First-principles data

| Crystal | Space group | Case | Functional | Remark | Isotropic hyperfine interaction with the ²⁹Si nucleus [MHz] | Axial spin-dipolar term b of the ²⁹Si A-tensor (A∥ = a_iso + 2b) [MHz] |
|---|---|---|---|---|---|---|
| Si | - | Sc interstitial, charge 0, spin 3/2, about Td symmetry, nucleus: Si with 4 Si at 2.35 to 2.36 Å, 8.06 Å from the atom with the most spin, mean of 24 alike | hybrid DFT (HSE06) | the ground state is unsure; sensitive to the k-mesh; the isotropic part lacks core polarization | -3.93 | -0.07 |
| 4H-SiC | P63mc | interstitial Ti, 4H polytype, charge +3, spin 1/2, about Cs symmetry, nucleus: Si with 4 C at 1.84 to 1.97 Å and 1 Ti at 2.54 Å, 2.54 Å from the atom with the most spin | hybrid DFT (HSE06) | the isotropic part lacks core polarization | 4.97 | 0.91 |